1. rhombohedral LiRuO<sub>3</sub> [R-3]: r2SCAN shear modulus G 25 GPa, E 67 GPa
2. Cs2Cu2TiSnO6 [P21/m]: HSE06 calculated minimum direct band gap 2.70 eV, calculated band gap in the presence of spin-orbit coupling 2.52 eV
3. Mg2SnSiP4 [Pc]: r2SCAN+rVV10 magnetic moment 0.00 μB per atom
4. hexagonal LaTa<sub>3</sub>W<sub>3</sub>MoSe<sub>14</sub> [P-6]: HSE06 calculated minimum direct band gap 1.63 eV, calculated band gap in the presence of spin-orbit coupling 1.17 eV